Formula, Case, Method, Mean length of the stretching bonds [Å]
"hydroxylated α-cristobalite SiO₂(101) (single silanols, 4.9 OH/nm²)", "band of the O-H stretch of weakly hydrogen-bonded OH bonded to Si (the lower in wavenumber of 2 such; one mode per cell) at the reacting site before the step O-HfI3* + H2S → O-HfI2(SH)* + HI (earlier: HfI4 binds at O-H and loses I as HI), 1.6 nm² cell", rev-vdW-DF2, 0.982